Calculated properties

Q: What does HSE06 on r2SCAN geometries give for an O atom (bonded to 3 In at 2.08 to 2.12 Å) in amorphous In2O3 (defect-free, quenched sample 4) (remark: such values missed their lab check; a learned potential made the glass)?
A: The ¹⁷O quadrupole coupling C_Q (eQV_zz/h) is 2.61 MHz.

Task: estimate the transition-state theory on rev-vdW-DF2//r2SCAN+rVV10 result for tricarbonyl(2,3-dimethylbutadiene)ruthenium adsorbed on bare Mo(110) (1.12 nm² cell, gas at 10 Pa) (remark: this method missed its lab check on desorption).
Answer: log₁₀ of the equilibrium fractional surface coverage of the undissociated molecule at 250 °C, reactions excluded 0.0

Task: estimate the harmonic transition-state theory on r2SCAN+rVV10//rev-vdW-DF2 result for the reaction Mo(N(CH3)2)4* → Mo(N(CH3)2)3* + N(CH3)2* on Mo/N-terminated β-Mo2N(001) (remark: the same calculation in rev-vdW-DF2 missed its lab check on barriers).
Answer: common logarithm of the rate constant of the back reaction in s⁻¹ per site, at 300 °C and unit coverages 1.5 and common logarithm of the reaction probability per molecule striking the surface from the gas at 300 °C 0.0

Q: What does DFT-r2SCAN give for interstitial N next to interstitial N in wurtzite GaN (space group P63mc) (charge 0)?
A: The Bader charge of one N atom 0.6 Å from the defect center (lower value of the 2 types at that distance) is -0.62 e, the Bader charge of one N atom 0.6 Å from the defect center (higher value of the 2 types at that distance) is -0.38 e, the Bader effective charge of an individual N atom at a distance of 1.7 Å from the defect center is -0.98 e, the Bader effective charge of an individual Ga atom at a distance of 2.1 Å from the defect center is 1.64 e, the Bader effective charge of an individual Ga atom at a distance of 2.2 Å from the defect center is 1.59 e and the Bader charge of one Ga atom 2.5 Å from the defect center (lower value of the 2 types at that distance) is 1.62 e.

Q: What does r2SCAN+rVV10 give for the reaction (O)2Hf(C5H5)(NMe2)* + H2O → (O)2Hf(C5H5)(OH)* + HNMe2 (co-reactant's ligand exchange; following O-H* + HfCp(NMe2)3 → O-Hf(C5H5)(NMe2)2* + HNMe2 and then O-H* + O-Hf(C5H5)(NMe2)2* → (O)2Hf(C5H5)(NMe2)* + HNMe2; the grafted Hf is bonded to three O of the surface) on hydroxylated monoclinic HfO2(-111), with 2.3 terminal OH and 2.3 bridging OH per nm² (1.31 nm² cell)?
A: The transition-state interatomic distance of the Hf–N bond broken in the reaction, larger of two values is 3.13 Å and the lower bound on the magnitude of the imaginary frequency at the transition state is 48 cm⁻¹.

Task: estimate the PBE0-D3(BJ)//ωB97X-D3(BJ) result for the gas-phase dissociation SnMe2(tBu) → SnMe(tBu) + CH3 (remark: not checked against measurements).
Answer: D_0 1.76 eV

Task: estimate the LAK on r2SCAN geometries result for a Zn atom (bonded to 4 O; to 5 O without the defect; 1.98 Å from the defect) at an O vacancy (charge +2; the missing O was bonded to 1 In and 3 Zn; nearest metals Zn at 2.0 Å, Zn at 2.3 Å, In at 2.6 Å, Zn at 2.7 Å and Zn at 3.3 Å) in amorphous In-Zn-O with In:Zn = 1:3 (remark: such values missed their lab check; a learned potential made the glass).
Answer: ⁶⁷Zn NQCC (C_Q) 22.4 MHz

Q: What does DFT (LDA) give for TiO2 in its rutile form ((110) film clamped to the lattice of RuO2, space group Cmm2, the ideal rutile cell's axes a ≤ b) (remark: the same calculation in PBEsol on the r2SCAN+rVV10 structure missed its lab check)?
A: The a-axis high-frequency permittivity ε∞ is 7.60, the electronic dielectric constant ε∞ along b is 7.60 and the c-axis electronic dielectric constant is 8.04.

Task: estimate the RPBE//r2SCAN+rVV10 result for the reaction Si-H* + BCl3 → Si-BCl2* + HCl (ligand exchange on a hydrogen-ended surface) on Si(111):H (one H per top-layer Si) (simulation box cross-sectional area: 1.15 nm2) (remark: not checked against measurements).
Answer: adsorption energy E_ads of the reactant (negative = exothermic) 0.11 eV, E(separated products) − E(separated reactants) 0.94 eV, reaction energy ΔE from non-interacting reactants to adsorbed products, desorption not included 1.01 eV and energy of desorption of the volatile reaction product -0.07 eV

Q: What does rev-vdW-DF2//r2SCAN+rVV10 give for an inhibitor layer of ethanethiol (bound by EtSH → C2H5S* + ½ H2) on bare Cu(111) surface (1.48 nm² of surface per supercell) (remark: r2SCAN+rVV10 missed its lab check on layers' densities and losses)?
A: The mean reaction energy of the molecules added between 4 and 4.7 per nm² is -1.15 eV, the mean reaction energy of the molecules added between 4.7 and 5.4 per nm² is -0.97 eV, the mean reaction energy of the molecules added between 5.4 and 6.1 per nm² is -1.22 eV and the mean reaction energy of the molecules added between 6.1 and 6.7 per nm² is 0.70 eV.

Task: estimate the r2SCAN-D4//ωB97X-D3(BJ) result for the gas-phase ion-pair formation e⁻ + SiOBr2 → SiOBr⁺ + Br⁻ + e⁻ (remark: not checked against measurements).
Answer: reaction threshold energy from thermochemistry at 0 K 9.36 eV

Task: estimate the r2SCAN+rVV10 result for rutile TiO2 with 1 Ti replaced by Mg and 2 O by F in a supercell of 8 formula units (lowest-energy configuration found, relaxed to zero stress, space group C2/m) (remark: not checked against measurements).
Answer: mean titanium–ligand distance 1.940 Å, smallest nearest-neighbor distance around Ti 1.817 Å, effective coordination number (ECN) of titanium 5.7, largest titanium shift from the ideal position 0.18 Å, mean magnesium–ligand distance 2.014 Å and smallest nearest-neighbor distance around Mg 1.996 Å